Computed values

| Compound | Space group | Case | Functional | Remark | Result |
|---|---|---|---|---|---|
| Li2H4O2BrI | Pmm2, orthorhombic | -1% uniaxial strain along [001] | r2SCAN+D3(BJ) | - | softest optical mode frequency at q = 0 (negative if unstable) 45.19 cm⁻¹; relative permittivity ε_r (electronic contribution, averaged over directions) 3.031; isotropically averaged refractive index n(λ → ∞) 1.741 |
| tantalum carbide (Ta6C5) | C2/m, monoclinic | -2% biaxial strain in the (001) plane | DFT-r2SCAN | - | lattice parameter along the a axis 5.336 angstrom; b lattice parameter 9.254 angstrom; cell length c 5.502 angstrom; density ρ 14.82 g/cm^3; mean nearest-neighbor separation 2.146 angstrom; distance from carbon to the closest atom in its first coordination shell 2.128 angstrom |
| Mg2NiSi | P63/mmc | - | r2SCAN+rVV10 | - | average DOS within approximately ±0.2 eV of the Fermi level 0.321 states/eV per atom |
| ScSbO4 | C2/m, monoclinic | - | DFT-HSE06 | - | volume per atom 13.6 Å³ per atom |
| cadmium tin selenide (CdSnSe2) | P4/mmm, tetragonal | - | LDA (VWN) | doubtful | average electron speed at the Fermi level 7.184 10⁵ m/s |
| tetragonal KN3 | I4/mcm | -3% uniaxial strain along [100] | DFT-HSE06 | - | calculated lowest direct band-gap energy E_dir 5.531 eV |
| intermetallic Nb4Mo | I4/m, tetragonal | -1% biaxial strain in the (001) plane | DFT-PBEsol | - | volume per atom 16.9 Å³ per atom |
| magnesium zinc oxide (MgZnO2) | P-4m2, tetragonal | +1% biaxial strain in the (001) plane | DFT-r2SCAN | - | ΔE vs. the undeformed cell 0.611 meV/atom; direction-averaged in-plane stress σ_ip (positive for tension) 0.927 GPa |
| sodium lithium selenide (NaLiSe) | F-43m, cubic | - | rSCAN | - | volume per atom 22.5 Å³ per atom |
| SrO4Br2 | Ccce, orthorhombic | - | HSE06+D3 | - | calculated energy gap 3.51 eV |
| B19 TiPt | Pmma, orthorhombic | +1.12% shear strain between [100] and [010] | MEAM (force field) | - | ΔE vs. the undeformed cell 0.517 meV/atom; tangential stress 0.934 GPa |
| cesium silver fluoride (Cs2AgF5) | P4/mmm, tetragonal | - | DFT-PBEsol | doubtful: it relaxed to a cell whose proportions differ from the given one's by over 8% | volume per atom 22.0 Å³ per atom |
| intermetallic FeTl3 | P42/mnm, tetragonal | - | DFT-PBEsol | without LO-TO splitting | highest phonon wavenumber at q = 0 (without LO–TO splitting) 222 cm⁻¹ |
| intermetallic Ti5CuAl4 | P4/mmm, tetragonal | - | DFT-PBEsol | without LO-TO splitting | highest phonon wavenumber at q = 0 (without LO–TO splitting) 318 cm⁻¹ |
| Cu2GaAl | C2/m | - | DFT-r2SCAN | without LO-TO splitting | highest phonon wavenumber at q = 0 (without LO–TO splitting) 303 cm⁻¹ |
| HfTaTi2N4 | Pmm2 | - | r2SCAN+D3(BJ)+SOC | - | average DOS within approximately ±0.2 eV of the Fermi level 0.407 states/eV per atom |
| Mg4ZnSe5 | R-3m | - | DFT-r2SCAN | - | electron band mass 0.31 m0 |
| Sn5GeSi3C | Cm, monoclinic | at 1.5 GPa | PET-MAD-S 1.6 (machine-learned potential) | - | softest optical mode frequency at q = 0 (negative if unstable) 50.61 cm⁻¹ |
| Mg4Al3GaAs4O4 | P1 | - | DFT-r2SCAN | - | formation energy from the elements -1.58 eV per atom |
| intermetallic TaRuNiCu | Pmmm, orthorhombic | -2.4% biaxial strain in the (001) plane, other dimensions held | DFT-PBEsol | without LO-TO splitting | highest phonon wavenumber at q = 0 (without LO–TO splitting) 284 cm⁻¹ |
| Sn2GeSi | P-6m2, hexagonal | - | DFT (LDA) | - | Hill-averaged shear modulus G_H 40.10 GPa; Young's modulus E in the Hill approximation 98.60 GPa; elastic stiffness constant C11 119.6 GPa; elastic stiffness constant C12 36.35 GPa; elastic stiffness constant C13 25.04 GPa; elastic stiffness constant C33 134.8 GPa |
| intermetallic SnCu | P6/mmm, hexagonal | - | GAM | - | formation energy from the elements 0.10 eV per atom |
| PdAg5 | P2/m | - | WC | - | average DOS within approximately ±0.4 eV of the Fermi level 0.277 states/eV per atom |
| magnesium silver chloride (MgAgCl3) | P-31m, trigonal | +2.4% biaxial strain in the (11-20) plane | DFT-r2SCAN | without LO-TO splitting | highest phonon wavenumber at q = 0 (without LO–TO splitting) 297 cm⁻¹ |